Computed values

Q: What does transition-state theory on optB88-vdW//r2SCAN+rVV10 give for butanal adsorbed on non-crystalline SiO₂ with 4.1 surface OH groups per square nanometer (1.45 nm² surface unit cell) (remark: not checked against measurements; one patch of a glass that a learned potential made; the slab has a lower form)?
A: The Arrhenius activation energy for molecular desorption (250 °C) is 1.25 eV, the log10(k_des/s⁻¹) for molecular desorption at 150 °C is 3.0, the log10(k_des/s⁻¹) for molecular desorption at 250 °C is 5.9, the log10(k_des/s⁻¹) for molecular desorption at 350 °C is 7.8 and the log10(k_des/s⁻¹) for molecular desorption at 450 °C is 9.2.

Q: What does transition-state theory on rev-vdW-DF2//r2SCAN+rVV10 give for dichlorobis(cyclopentadienyl)hafnium adsorbed on a full inhibitor layer of bis(dimethylamino)dimethylsilane (bound by SiMe2(NMe2)2 + H* → SiC4H12N* + C2H7N; 1.7 per nm²), less one molecule per cell, on non-crystalline HfO₂ with 6.7 surface OH groups per square nanometer (1.19 nm² surface unit cell) (remark: not checked against measurements; one patch of a glass that a learned potential made; with estimated vibrations)?
A: The Arrhenius activation energy for molecular desorption (250 °C) is 1.06 eV, the log10(k_des/s⁻¹) for molecular desorption at 150 °C is 4.9, the log10(k_des/s⁻¹) for molecular desorption at 250 °C is 7.4 and the log10(k_des/s⁻¹) for molecular desorption at 350 °C is 9.0.

Task: estimate the transition-state theory on r2SCAN+rVV10 result for MoO2Cl2 adsorbed on a full inhibitor layer of 3-hexyne (bound by hexyne → C6H9* + ½ H2; 3.4 per nm²), less one molecule per cell, on bare W(110) surface (1.48 nm² surface unit cell) (remark: not checked against measurements; with estimated vibrations).
Answer: Arrhenius activation energy for molecular desorption (400 °C) 4.65 eV, log10 of the prefactor of molecular desorption in s⁻¹ at 400 °C 18.0, log10(k_des/s⁻¹) for molecular desorption at 250 °C -26.9, log10(k_des/s⁻¹) for molecular desorption at 400 °C -16.8 and log10(k_des/s⁻¹) for molecular desorption at 550 °C -10.5

Q: What does transition-state theory on rev-vdW-DF2//r2SCAN+rVV10 give for bis(acetylacetonato)dioxomolybdenum adsorbed on a full inhibitor layer of acetic acid (bound by AcOH + NH2* → C2H3O2* + NH3; 4.3 per nm²) on amorphous Si₃N₄, surface groups: 4.3 NH₂/nm² + 4.3 NH/nm² (1.16 nm² surface unit cell) (remark: not checked against measurements; one patch of a glass that a learned potential made; the slab has a lower form; with estimated vibrations)?
A: The Arrhenius activation energy for molecular desorption (250 °C) is 0.76 eV, the log10(k_des/s⁻¹) for molecular desorption at 150 °C is 9.5, the log10(k_des/s⁻¹) for molecular desorption at 250 °C is 11.3 and the log10(k_des/s⁻¹) for molecular desorption at 350 °C is 12.4.

Q: What does transition-state theory on r2SCAN+rVV10 give for trimethoxy(propyl)silane adsorbed on bare Ru(0001) surface (1.01 nm² surface unit cell)?
A: The Arrhenius activation energy for molecular desorption (250 °C) is 1.80 eV, the log10 of the prefactor of molecular desorption in s⁻¹ at 250 °C is 20.2, the log10(k_des/s⁻¹) for molecular desorption at 150 °C is -1.2, the log10(k_des/s⁻¹) for molecular desorption at 250 °C is 2.9, the log10(k_des/s⁻¹) for molecular desorption at 350 °C is 5.6 and the log10(k_des/s⁻¹) for molecular desorption at 450 °C is 7.6.